Simulation summary

Calculations on wurtzite AlN with Mg on 12.5% of the cation sites and Hf on 12.5% of the cation sites (stress-free, one quasi-random Al36Mg6Hf6N48 cell) with DFT-HSE06 (remark: the same calculation in r2SCAN+rVV10 missed its lab check) yield a square of the thickness-mode electromechanical coupling factor k$_t$ of 19.0 %.
Calculations on the elementary step CCCHCHCHCC* + * → CCCHCCHCC* + H* on Ru(10-15) with optB88-vdW//rev-vdW-DF2 (remark: not checked against measurements) yield an energy of reaction with all species adsorbed separately of 0.05 eV.
With r²SCAN ΔSCF on r²SCAN+rVV10 geometries, we obtain for an N atom (in C4H13N2Si; bonded to 2 C and Si) of the adsorbed product of the step O-H* + SiH(NMe2)3 → O-SiH(NMe2)2* + HNMe2 on OH-terminated α-cristobalite SiO$_2$(101) bearing 4.9 single Si–OH groups per square nanometer (coverage 0.61 × 10¹⁴ cm⁻²) (remark: not checked against measurements; the product may have lower forms) an E$_B$(N 1s) − E$_B$(N 1s, N bonded to 2 C and Si in gas-phase SiH(NMe2)3) of 0.50 eV, an initial-state N 1s CLS (ref.: N bonded to 2 C and Si in gas-phase TDMAS, SiH(NMe2)3) of 0.98 eV and a final-state (screening) part of the N 1s shift (relative to N bonded to 2 C and Si in gaseous SiH(NMe2)3) of -0.48 eV.
Calculations on the ring opening of SiF$_2$O(SiH$_2$O) (a cluster model for strained SiO$_2$) by HF in water at the Si–O bond of SiF$_2$-O (associative attack at 1 molar etchant, with 3 more water molecules included explicitly) with DLPNO-CCSD(T)/CBS//B3LYP-D4 plus ωB97M-V/SMD solvation (remark: this method missed its lab check; rough, as its top isn't a saddle) yield a Gibbs free energy barrier at 25 °C (largest rise from the reactants or any preceding minimum) of 36.7 kJ/mol and a log₁₀(k$_{TST}$/s⁻¹) per bond (25 °C, [etchant] = 1 M) of 6.4.
Calculations on the reaction O-H* + Hf(NMe2)4 → O-Hf(NMe2)3* + HNMe2 (Hf(NMe2)4 = tetrakis(dimethylamido)hafnium) at a full inhibitor layer of butylphosphonic acid (bound by BuPO3H2 + OH* → PC4H10O3* + H2O; 3.4 per nm²), less one molecule per cell, on OH-terminated amorphous TiO$_2$ (4.1 OH nm⁻²) (cell footprint 1.46 nm², gas pressure set to 10 Pa) with transition-state theory on rev-vdW-DF2//r²SCAN+rVV10 (remark: not checked against measurements; an unconfirmed saddle; one patch of a glass that a learned potential made; the reference layer relaxed to a lower form; the separated products may be too high; with estimated vibrations) yield a log10(net TOF / s⁻¹) at 150 °C, without competing reactions of -14.2, a log10(net TOF / s⁻¹) at 250 °C, without competing reactions of -11.8 and a log10(net TOF / s⁻¹) at 350 °C, without competing reactions of -10.4.
With r²SCAN+rVV10, we obtain for RuCp2 adsorbed on TiN(111), with a full layer of O in the places of the next N, and H on one O in three (intact molecule, surface coverage 1.08 nm^-2) (remark: an idealized termination) a deformation energy of the substrate of 0.02 eV, an E$_{def}$(adsorbate) of 0.02 eV, an interaction energy of the strained adsorbate and surface in the distortion/interaction analysis of -0.96 eV and an E$_c$^nl contribution to E$_{ads}$ of -0.52 eV.
Calculations on S substituting for N at the I2 intrinsic stacking fault on (0001) in GaN (P6$_3$mc) (net charge +1 e) with DFT-r2SCAN yield a Bader charge of S at the site nearest the fault plane of -1.05 e, a nearest-neighbour distance of S at the site closest to the fault plane of 2.249 angstrom, a Bader charge on S in the bulk-like region far from the fault of -1.06 e and a distance between S and its closest neighboring atom, far from the fault of 2.251 angstrom.
Calculations on the reaction C6H4N3* + H2O → benzotriazole + OH* at a full inhibitor layer of benzotriazole (bound by benzotriazole + NH2* → C6H4N3* + NH3; 3.4 per nm²) on amorphous Si$_3$N$_4$ with 4.3 NH$_2$ and 4.3 NH per 100 Å² of surface (surface cell area 1.16 nm²) with HSE06-D3(BJ)//r²SCAN+rVV10 (remark: r2SCAN+rVV10 missed its lab check on layers' densities and losses; its edge-sharing tetrahedra may be unusually reactive; one patch of a glass that a learned potential made; the saddle covers only part of the step; the slab has a lower form; the top comes before the co-reactant splits) yield an activation energy from the adsorbed state of 1.82 eV and a ΔE‡ relative to the separated reactants of 1.26 eV.
With B3LYP-D4/C-PCM with 12 explicit outer waters, we obtain for the neutral complex [Zr(HPO$_4$)(OH)$_2$(H$_2$O)$_3$] in water (pentagonal bipyramidal, singlet, ligand bound by 2 phosphoryl O, protonated at phosphoryl O; ligand, in any protonation state: phosphate) a Zr–O(ligand phosphoryl) bond distance (mean) of 2.204 angstrom, a ⟨r(Zr–O$_{OH}$)⟩ of 2.044 angstrom, an average Zr–O$_w$ bond distance of 2.286 angstrom, a number of hydrogen bonds donated to outer-sphere water molecules of 7 and a n$_{HB}$ accepted from outer-shell waters of 8.
With DFT-HSE06, we obtain for Sc at an interstitial site in c-Si (charge +1, spin 1, about C3v symmetry, nucleus: Si with 4 Si at 2.35 to 2.36 Å, 5.97 Å from the atom with the most spin, mean of 3 alike) (remark: the ground state is unsure; the isotropic part lacks core polarization) a weakest principal silicon-29 hyperfine coupling of -8.56 MHz, an intermediate-magnitude principal value of the ²⁹Si hyperfine tensor of -8.69 MHz and a largest-magnitude principal component of A(²⁹Si) of -9.16 MHz.
With transition-state theory on r²SCAN+rVV10, we obtain for MoO2Br2 adsorbed on amorphous MoO$_3$ with an OH density of 4.1 nm⁻², as a model of native Mo oxide (surface cell area 1.46 nm²) (remark: not checked against measurements; one patch of a glass that a learned potential made) an Arrhenius E$_a$ for molecular desorption at 250 °C of 0.85 eV, a log10 of the attempt frequency for molecular desorption in s⁻¹ at 250 °C of 17.7, a log10 k$_{des}$ (k$_{des}$ in s⁻¹) for desorption of the intact molecule at 150 °C of 7.5, a log10 k$_{des}$ (k$_{des}$ in s⁻¹) for desorption of the intact molecule at 250 °C of 9.5, a log10 k$_{des}$ (k$_{des}$ in s⁻¹) for desorption of the intact molecule at 350 °C of 10.8 and a log10 k$_{des}$ (k$_{des}$ in s⁻¹) for desorption of the intact molecule at 450 °C of 11.7.
Calculations on an O atom (bonded to 3 In and 1 Zn; 3.03 Å from the defect) at an O vacancy (charge +2; the missing O was bonded to 2 In and 2 Zn; nearest metals In at 2.0 Å, Zn at 2.4 Å, In at 2.7 Å, Zn at 2.8 Å and In at 3.4 Å) in non-crystalline In–Ga–Zn oxide with [In]:[Ga]:[Zn] = 4:1:1 with DFT-r2SCAN (remark: not checked against measurements; a learned potential made the glass; includes a lasting rearrangement of the glass; without the cell's charged background, about 0.2 eV higher per unit of positive charge; with the core hole its sign may differ) yield an initial-state oxygen 1s core-electron binding energy minus its mean value in the film without defects of 0.28 eV and an O 1s binding energy shift in the initial-state approximation, relative to the same atom without the defect of 0.15 eV.
With DFT-r2SCAN, we obtain for an O atom (bonded to 2 Ga and 1 Zn; 3.59 Å from the defect) at an O vacancy holding one H (charge +1; as H on metal; the missing O was bonded to 1 In, 1 Ga and 1 Zn; nearest metals Zn at 1.8 Å, Ga at 2.2 Å, In at 2.2 Å, Ga at 3.2 Å and Zn at 3.7 Å) in amorphous InGaZnO4 of low density (4.75 g/cm³) (remark: such values missed their lab check; a learned potential made the glass) a ¹⁷O NMR quadrupolar coupling parameter C_Q of 4.11 MHz and a η (EFG) of 0.26.
Calculations on the Si$_2$H$_6$ adsorption complex on clean W(110) (intact molecule, surface coverage 0.88 nm^-2) with r²SCAN+rVV10 (remark: this method missed its lab check; partly dissociated, with a bond stretched by over 18%; at best metastable, as a reacted form is lower in r2SCAN+rVV10) yield an E$_{ads}$ (negative for stable adsorption) of -5.43 eV.
With r²SCAN+rVV10, we obtain for the etch step SF6(g) → F (on 2 Cu) + F (on 3 Cu) + SF4 (on 1 Cu), where the SF4 is held only through its F, with no bond from its S to the surface (SF6 breaking its S-F bond) on bare Cu(111) (0.88 nm² cell) (remark: a structure isn't fully relaxed) a transition-state Bader charge of the reacting Cu atom of 0.11 e, a transition-state Bader charge of the reacting S atom of 3.23 e and a transition-state Bader charge of the reacting F atom of -0.60 e.
Calculations on the gas-phase reaction SiMe3Et → SiHMe3 + C2H4 with ωB97M-V//PBE0-D3(BJ) (remark: not checked against measurements) yield a ΔH‡ (298 K), one step of 377.9 kJ/mol, a single-step Gibbs free energy barrier at 298 K and 1 bar of 380 kJ/mol, a single-step Gibbs free energy barrier at 500 K and 1 bar of 382 kJ/mol and a single-step Gibbs free energy barrier at 700 K and 1 bar of 384 kJ/mol.
Calculations on the monocation [Au(C$_2$H$_7$NO)(H$_2$O)]⁺ in water solution (linear, singlet, ligand bound by 1 amine N, protonated at alcohol O; ligand, in any protonation state: ethanolamine) with ωB97M-V/SMD//B3LYP-D4 with no outer waters yield a Wiberg bond order between gold and the ligand's amine nitrogen of 0.47 and a gold–water Wiberg bond order (WBO) of 0.28.
Calculations on a Mo-for-Sb substitution in rhombohedral Sb$_2$Te$_3$ (R-3m) with r²SCAN+rVV10 yield a QTAIM charge of the Mo atom with the defect in the 0 charge state of 0.89 e.
Calculations on an extra Sr atom in amorphous Si3N4 (charge +2, mean over cells' lowest sites) with DFT-r2SCAN (remark: this method missed its lab check; a learned potential made the glass; the guest binds to a flaw of the glass in some cells) yield a nearest-neighbor distance of Sr of 2.45 angstrom.
Calculations on the gas-phase reaction SiMe2(OMe)2 + NH3 → SiMe2(NH2)(OMe) + MeOH with r²SCAN-D4//PBE0-D3(BJ) (remark: not checked against measurements; the barrier from the reactants' complex may be much higher) yield an enthalpy of activation at 298 K (one step, relative to separated reactants) of 119.1 kJ/mol.
Calculations on Co(CH$_2$CHCH$_2$)(CO)* → Co(CH$_2$CHCH$_2$)* + CO* on Co(0001) with harmonic transition-state theory on RPBE//rev-vdW-DF2 yield a log10(k$_f$/s⁻¹) at 200 °C of 11.2, a log10(k$_f$/s⁻¹) at 300 °C of 11.5, a log10(k$_f$/s⁻¹) at 400 °C of 11.6 and a log10 of the reverse reaction rate per site in s⁻¹ at unit coverages and 300 °C of 11.8.
Calculations on Se_ads on free-standing monolayer puckered GeSe with DFT-HSE06 (remark: not checked against measurements) yield a binding energy of the free neutral atom to the sheet (positive if bound) of 2.17 eV.
Calculations on the gas-phase reaction ZnH(iBu) → ZnH2 + Me2C=CH2 with CCSD(T)//PBE0-D3(BJ) (remark: not checked against measurements) yield a ΔH‡ (298 K), one step of 166.9 kJ/mol.
With r²SCAN+rVV10, we obtain for the F adatom on the clean buckled-dimer Ge(100)-p(2×2) surface (coverage of 0.78 × 10¹⁴ cm⁻²) a Bader net charge on the adsorbed molecule or its fragments of -0.73 e, a ΔE$_{vac}$ on adsorption of 0.28 eV and an absolute net spin population of the adsorbate from Hirshfeld analysis of 0.00 μ_B.